Si(100)-(2×1), with one H on each dimer atom, etch step (*Si)2(*SiH)SiF + HF(g) → (*Si)(*SiH)SiF2 + *SiH (HF breaking the Si-Si back bond; doped with As; As in place of a subsurface Si, two bonds from the site), 1.18 nm² cell by r2SCAN+rVV10 (remark: a state is metallic, and so sensitive to the k-mesh; for very heavy doping, and the dopant's effect is uncertain by about 0.1 eV) → zero-point energy correction to the reaction energy relative to the separated reactants 0.02 eV
Si0.5Ge0.5(100)-2×1 with one H saturating the dangling bond of each dimer atom, etch step (*Si)SiH3 + H(g) → *Si• + SiH4(g) (H• breaking the last Si-Si back bond; once the site has reacted with 2 H2), at a site with one Si that starts bonded to H at 1.48, H at 1.49, H at 1.49 and Si at 2.35 Å, whose 2.35 Å bond breaks, 1.22 nm² cell by r2SCAN+rVV10 (remark: may include the relief of strain in an etched pit; one random arrangement of the alloy) → ZPE correction to the reaction energy (separated reactants → separated products) 0.15 eV